DFT results

compound  case  method  remark  result
Ru substituting for Al at the coincidence interface of Al$_{3}$Sc(111) with N-terminated TiN(111)  on the most loosely packed Al site, 0.87 nm²/solute, 1:4 matched surface cells, rotated 0°, TiN strained by -3.4%/-3.4%  r2SCAN meta-GGA  not checked against measurements; an idealized interface, with no sites tried inside the TiN  impurity segregation energy with respect to a substitutional lattice site in bulk Al$_{3}$Sc (negative if bound) -0.13 eV
W on the Al site at the coincidence interface between Al$_{3}$Sc(111) and Ta-terminated TaN(0001) in the WC structure  one solute atom per 0.87 nm², with TaN strained -1.6% and -1.6% to fit a 1:4 surface-cell match at 0° rotation  RPBE  not checked against measurements; an idealized interface, with no sites tried inside the TaN  energy of the solute at its most stable segregation site minus that on a substitutional site in bulk Al$_{3}$Sc 0.07 eV
P substituting for Sc at the coincidence interface of Al$_{3}$Sc(111) with Si-terminated 3C-SiC(111)  one solute atom per 1.16 nm², with SiC strained 4.1% and 4.1% to fit a 4:13 surface-cell match at 13.9° rotation  DFT (PBEsol)  not checked against measurements; an idealized interface, with no sites tried inside the SiC  energy of the solute at its most stable segregation site minus that on a substitutional site in bulk Al$_{3}$Sc -1.99 eV
Σ5 (310)[001] symmetric tilt CSL boundary in L1₂ Al$_{3}$Sc with Sc substituted by Zn  segregation site: most compressed Sc, boundary area per solute atom = 1.06 nm²  r2SCAN meta-GGA  not checked against measurements  impurity segregation energy with respect to a substitutional lattice site in bulk Al$_{3}$Sc (negative if bound) -0.07 eV
P-for-Sc substitution at the coincidence-type interphase boundary between (111)-oriented Al$_{3}$Sc and (0001)-oriented Ti  occupying the Sc lattice site 0.6 Å from the boundary plane, 0.87 nm² of interface per impurity atom, 1:4 surface cell coincidence, in-plane misorientation 0°, Ti slab strained by -1.6% and -1.6%  r2SCAN meta-GGA  not checked against measurements; an idealized interface, with no sites tried inside the Ti  impurity segregation energy with respect to a substitutional lattice site in bulk Al$_{3}$Sc (negative if bound) -2.11 eV